DFT results

Formula  Symmetry  Case  Theory  Remark  Defect formation energy [eV]
ordered In₀.₅Ga₁.₅O₃  R3  neutral indium on the gallium site (site 2 of 3), 40-atom host supercell, chemical potentials taken from the elemental phases  PBE+D3(BJ)  doubtful: it includes the strain energy of another functional's geometry  1.1
hexagonal La2O3  P-3m1  neutral O vacancy (6-fold site), 30-atom cell, O-rich  SevenNet-0 (machine-learned potential)  -  6.0
ordered Mg₀.₅Cd₀.₅In₂O₄  F4̄3m  neutral oxygen vacancy (next to 3 In and 1 Mg), 28-atom host supercell, chemical potentials taken from the elemental phases  MACE-MPA-0 (machine-learned potential)  -  4.9
Ta₂WNb₃C₃N₃  P31m  neutral nitrogen self-interstitial, 36-atom host supercell, chemical potentials taken from the elemental phases  DFT (PBEsol)  -  3.0
NbMoS₂Se₂  P6̄m2  neutral sulfur vacancy, 24-atom host supercell, chemical potentials taken from the elemental phases  MACE-MPA-0 (machine-learned potential)  doubtful: it includes the strain energy of another functional's geometry  2.5
rocksalt TaC  -  neutral tantalum vacancy, 32-atom simulation cell, Ta-rich chemical potentials  PET-OMat-S (machine-learned potential)  -  3.5
CoNiB  Fmmm  neutral nickel vacancy, biaxial ε∥ = -2.4% on (100) ≡ {001}_tet, 24 atoms/cell, μi from the pure elements  DFT (PBEsol)  -  1.4
CrSiTe₃  -  neutral chromium on the silicon site in a sheet, 30-atom host supercell, chemical potentials taken from the elemental phases  SevenNet-0+D3(BJ) (machine-learned potential)  -  0.8